First-principles data

Compound; Symmetry; System; Theory; Remark; Result
β-Si₃N₄; -; Ag incorporated on the Si sublattice, charge +1, spin 2, about Cs symmetry; HSE06 hybrid DFT; the ground state is unsure; "integrated spin density summed over all Ag sites 0.62 electrons; integrated spin density summed over all N sites 3.34 electrons; integrated spin density summed over all Si sites 0.04 electrons"
3C-SiC; F4̄3m; Ag incorporated on the Si sublattice, 3C polytype, charge +1, spin 1, about C3v symmetry; r2SCAN on HSE06 geometries; -; "integrated spin density summed over all Ag sites 0.28 electrons; integrated spin density summed over all C sites 1.61 electrons; integrated spin density summed over all Si sites 0.10 electrons"